crystal; space group; case; method; remark; q_max (stable charge states) [e]; lowest stable charge state q [e]
ordered Ga₀.₇₅Al₀.₂₅P; P-43m; interstitial Au atom, chemically ordered alloy; r2SCAN with HSE06 band edges; "a lower state may be missing; a further charge may be stable"; 1; -1
ordered Ga₀.₅Al₀.₅Sb; P-4m2; Be incorporated on the Ga sublattice, chemically ordered alloy; r2SCAN+rVV10 with HSE06 band edges; this method missed its lab check; 0.00; -1
alpha-As₂Te₃; C2/m; Cd incorporated on the As sublattice, Wyckoff letter i, multiplicity 4, bonded to 6 Te, mean bond length 2.87 Å; DD-RSH-CAM; this method missed its lab check; 0.00; -1
ordered In₀.₁₂₅Al₀.₈₇₅N; Cm; vanadium incorporated on the In sublattice, chemically ordered alloy; HSE; this method missed its lab check; 2; 0.00
ordered ZnSe₀.₂₅S₀.₇₅; P-43m; Pd incorporated on the Zn sublattice, chemically ordered alloy; r2SCAN with HSE06 band edges; -; 1; -2
ordered Hf₀.₅Zr₀.₅O₂; P2₁; Ca incorporated on the Hf sublattice, chemically ordered alloy; DD-RSH-CAM; a further charge may be stable; 0.00; -2
monoclinic As₂Se₃; -; interstitial Pt atom; HSE; "a lower state may be missing; this method missed its lab check"; 2; -2
ordered Mg₀.₁₂₅Zn₀.₈₇₅Se; F-43m; Er incorporated on the Mg sublattice, chemically ordered alloy; HSE; this method missed its lab check; 1; 0.00